Calculated properties

Calculations on the (10-10) surface of CaAs2O6 in P-31m (ending in 2 O over As, from the bulk band edges) with r2SCAN meta-GGA yield an E_vac − E_CBM of 4.7 eV.